crystal; case; method; remark; binding energy (positive if bound) relative to interstitial F 5.1 Å into the 4H-SiC (Fermi level at the VBM of 4H-SiC) [eV]; binding energy (positive if bound) relative to interstitial F 5.1 Å into the 4H-SiC (Fermi level at mid-gap of 4H-SiC) [eV]; binding energy (positive if bound) relative to interstitial F 5.1 Å into the 4H-SiC (Fermi level at the CBM of 4H-SiC) [eV]
a Si dangling bond (backed by three C) with added F near the interface of SiO2 on 4H-SiC(1-100); 0.3 Å into the 4H-SiC from interface 1; HSE06; "one site in one model; the site was built around H, so may be tight; a lower structure may be missing; not checked against measurements"; 4.74; 6.68; 4.94